Task: estimate the HSE06@PBE result for ordered Ca0.5Sr0.5F2(11-20) in #166 (slab thickness = 4.0 Å).
Answer: E_vac − E_CBM 1.03 eV

Task: estimate the DFT-LDA result for the (11-20) surface of Y2ScInN4 in R3m (6.7 Å film).
Answer: E_vac − E_CBM 2.49 eV

Task: estimate the r2SCAN+rVV10 result for a sheet of stibnite Sb2S3 in Pnma (3 layers).
Answer: E_vac − E_CBM 4.12 eV

Q: What does r2SCAN meta-GGA give for Cd2ZnS3(100) in #5 (slab thickness = 12.0 Å)?
A: The E_vac − E_CBM is 4.14 eV.

Q: What does r2SCAN meta-GGA give for the (11-20) surface of Si2GeSn in R3m (8.1 Å film, hydrogen-capped)?
A: The E_vac − E_CBM is 3.38 eV.

Measurements on ZrO2 (phase not stated) find an electron affinity of 2.07 eV.
Q: What does HSE06@PBE give for monoclinic zirconium oxide(010) (slab thickness = 10.5 Å)?
A: The E_vac − E_CBM is 1.34 eV.

Task: estimate the GGA-PBEsol result for zinc-blende Sn0.5Ge0.5(110) (4.4 Å slab, dangling bonds saturated with H).
Answer: E_vac − E_CBM 3.54 eV

Task: estimate the rVV10 result for an ultrathin sheet of InGaSSe in #186 (2 ML) (remark: doubtful).
Answer: E_vac − E_CBM 4.91 eV